Calculated properties

Task: estimate the DFT-r2SCAN result for an O vacancy with added S near the interface of amorphous HfO2 on amorphous In2O3 (0.0 Å into the amorphous HfO2 from interface 1) (remark: one site in one model; a lower state of another sort isn't counted; a lower structure may be missing; the defect moves or rebonds away from this site; includes a wider rearrangement of the stack; an unsure charge correction; its depth differs with its charge; not checked against measurements).
Answer: detachment energy of sulfur as a free atom when the Fermi level lies at the valence band edge of amorphous In2O3 6.08 eV and sulfur binding energy (positive when bound, relative to the free atom) for a midgap Fermi level in amorphous In2O3 3.83 eV